Computed values

The reaction MoCl5 → MoCl5* (between the inhibitors) at a full inhibitor layer of 1-octanethiol (bound by OctSH → C8H17S* + ½ H2; 6.1 per nm²), less one molecule per cell, on clean (110) surface of tungsten (1.48 nm² cell, gas at 10 Pa) was studied in transition-state theory on optB88-vdW//r2SCAN+rVV10 (remark: not checked against measurements; from a constrained structure, not a true saddle; the adsorbed precursor is ionized, so this holds only at about one per cell; the inhibitors move aside, over an unknown barrier; the top may be a constrained point on the way into the layer; with estimated vibrations), where its Arrhenius activation energy Ea with the adsorbed state as initial state, T = 400 °C equals 0.70 eV and its log k (base 10, k in s⁻¹) for the surface reaction from the adsorbed state at 400 °C equals 6.9. The reaction Mo(PhEt)2 → Mo(PhEt)* + PhEt (Mo(PhEt)2 = bis(ethylbenzene)molybdenum) on bare noncrystalline HfO2 (1.19 nm² cell) was studied in optB88-vdW//r2SCAN+rVV10 (remark: r2SCAN+rVV10 missed its lab check on barriers; a higher saddle may lie on the way; a lower path may exist; an unconfirmed saddle; crowded by its periodic images; one patch of a glass that a learned potential made), where its activation barrier relative to the adsorbed state equals 1.68 eV.